Computed values

r2SCAN+rVV10 run on BaCuTaSe4 (barium copper tantalum selenide) in P21/m, monoclinic finished: volume = 27.5 Å³/atom
r2SCAN meta-GGA run on HoFeGe2 (holmium iron germanide) in P21/m, monoclinic finished: volume = 18.0 Å³/atom